r2SCAN meta-GGA run on tetragonal Bi1 K2 Mg2 Sb2 (space group P4/nmm, no. 129) finished: net magnetization = 0.00 μB/atom
DFT (PBEsol) run on Ir4ZnB3 (space group Pmmm) finished: net magnetization = 0.00 μB/atom
r²SCAN+rVV10 run on orthorhombic Br1 Cl2 Ge1 K1 (space group Pnma, no. 62) finished: net magnetization = 0.00 μB/atom
DFT (PBE) run on tetragonal Ac2 Cu1 (space group I4/mmm, no. 139) finished: net magnetization = 0.00 μB/atom
DFT (PBEsol) run on tetragonal Ni2 Si2 Th1 (space group I4/mmm, no. 139) finished: net magnetization = 0.00 μB/atom
r2SCAN meta-GGA run on cubic Er2 Li1 Pd6 (space group Fm-3m, no. 225) (remark: 4f moments left out) finished: net magnetization = 0.00 μB/atom
r2SCAN meta-GGA run on SrPd2Al2 (space group I4/mmm) finished: net magnetization = 0.00 μB/atom
r²SCAN+rVV10 run on orthorhombic Be1 F1 H1 O1 (space group P2₁2₁2₁, no. 19) finished: net magnetization = 0.00 μB/atom